Computed values

Calculations on ScSi2NbO8 (I-4m2) (+3.6% biaxial strain in the (001) plane) with DFT-PBEsol yield a volume of 10.9 Å³ per atom. With DFT-PBEsol, we obtain for BiTiPb$_2$O$_6$ (Fm$\bar{3}$m) an energy of formation of -1.58 eV per atom.